Computed values

crystal & space group & system & functional & remark & result & experimental value \\
\hline
monoclinic ZrIn$_{2}$Se$_{3}$ & P2$_{1}$/m & - & DFT (LDA) & doubtful: it includes the strain energy of another functional's geometry & formation energy -0.82 eV per atom & - \\
tetragonal Ni$_{4}$PdPt$_{3}$ & P4mm & (110)-oriented surface, 5.7 Å film & DFT-HSE06 & doubtful: it includes the strain energy of another functional's geometry & E$_{surf}$ 1.71 J/m^2 & - \\
Ta2WMoS8 & Imm2 & O substituting for S (site 3 of 4), 1 in 16 & rVV10 & - & electronic DOS in a window of about ±0.4 eV centered on the Fermi energy 0.343 states/eV per atom & - \\
tetragonal Hf$_{4}$MgN$_{5}$ & I4/m & (100)-oriented surface, 10.6 Å film & r2SCAN+D3(BJ)-ATM & doubtful: it includes the strain energy of another functional's geometry & E$_{surf}$ 2.53 J/m^2 & - \\
Sn$_{2}$Ir & - & slab cut parallel to the (311) plane, about 8 Å thick, with Pb for the outermost Sn & HISS & - & electronic DOS in a window of about ±0.2 eV centered on the Fermi energy 0.481 states/eV per atom & - \\
trigonal Hf$_{3}$ScN$_{2}$ & P$\bar{3}$m1 & - & DFT-r2SCAN & - & cell parameter a 6.463 Å; c lattice constant 5.184 Å & - \\
monoclinic CdAg$_{2}$SiSSe$_{3}$ & Cm & - & RS-DDH & - & calculated largest spacing between adjacent energy levels near the Fermi level 1.492 eV; calculated highest occupied to lowest unoccupied eigenvalue gap 1.492 eV & - \\
AlB2-type VB$_{2}$ & P6/mmm & (10$\bar{1}$1)-oriented surface, 11.7 Å film & DFT-r2SCAN & - & electron work function 4.65 eV & VB2 (P6/mmm): work function 3.98 eV (extrapolated to 0 K from linear high-temperature dependence) \\
hexagonal Sn$_{2}$Ga$_{3}$FeSc$_{3}$ & P$\bar{6}$2m & (10$\bar{1}$0)-oriented surface, 18.0 Å film & DFT-PBEsol & - & electron work function 3.86 eV & - \\
rhombohedral Zn$_{3}$Cd$_{2}$S$_{2}$Se$_{3}$ & R3m & (11$\bar{2}$0)-oriented surface, 8.0 Å film & HISS & - & calculated energy band gap 3.11 eV & - \\
tetragonal Zn$_{2}$CuY$_{3}$ & P4/mmm & (101)-oriented surface, 13.2 Å film & WC & doubtful: it includes the strain energy of another functional's geometry & E$_{surf}$ 1.63 J/m^2 & - \\
rhombohedral SnPb$_{4}$SeTe$_{4}$ & R$\bar{3}$m & (11$\bar{2}$0)-oriented surface, 6.7 Å film & PET-OMat-S (machine-learned potential) & - & E$_{surf}$ 0.40 J/m^2 & - \\
trigonal BiInAuNi$_{3}$ & P3m1 & - & r2SCAN+rVV10 & - & electronic DOS in a window of about ±0.2 eV centered on the Fermi energy 0.430 states/eV per atom & - \\
tetragonal SnZrSiGeO$_{8}$ & I$\bar{4}$m2 & - & DFT-HSE06 & - & cell volume per atom 11.2 Å3/atom & - \\
orthorhombic AlCsCl$_{4}$ & Pnma & (100)-oriented surface, 5.8 Å film & DFT-r2SCAN & - & E$_{vac}$ − E$_{CBM}$ 1.45 eV & - \\
orthorhombic InAuTe$_{2}$ & Pccm & two-dimensional crystal, 2 layers & HSE06+D3 & - & calculated energy band gap 1.94 eV & - \\